According to DFT (r2SCAN), monoclinic CuFe3Sb8 (space group P2/m) has a Fe 3d projected DOS at the Fermi level (states/eV per Fe atom) of 0.68, a Cu 3d projected DOS at the Fermi level (states/eV per Cu atom) of 0.14, a Sb 5s projected DOS at the Fermi level (states/eV per Sb atom) of 0.027 and a Sb 5p projected DOS at the Fermi level (states/eV per Sb atom) of 0.21.

At the DFT (r2SCAN) level, orthorhombic CoLaS3 (space group Pnma) shows a per-atom electron population of the occupied La(5d) states of 1.8, a per-atom electron population of the occupied La(4f) states of 0.2, a VBM-referenced center of mass of the occupied La 4f partial DOS of -2.50 eV, a per-atom electron population of the occupied Co(3d) states of 7.6, a VBM-referenced center of mass of the occupied Co 3d partial DOS of -2.15 eV and a per-atom electron population of the occupied S(3p) states of 4.5.

At the hybrid DFT (HSE06) level, trigonal CeP2PuRh2 (space group P-3m1) shows a computed band-gap energy of 0.00 eV.

At the DFT (r2SCAN) level, C15 Os2Pr shows a modulus of rigidity of 14.3 GPa, a Young's modulus of elasticity of 41.9 GPa, a Poisson coefficient of 0.47, a mass density of 15.2 g/cc, a modulus of hydrostatic compression of 205 GPa and a Ranganathan–Ostoja-Starzewski anisotropy index of 6.8.